Simulation summary

- PdPtFe2 (space group Pmmm, no. 47): WC N(E) within ~0.2 eV of EF 0.641 states/eV per atom, average Fermi velocity 4.479 10⁵ m/s, spin polarization near EF -49.56 %, maximum spin magnetic moment on a single atom 2.917 Bohr magnetons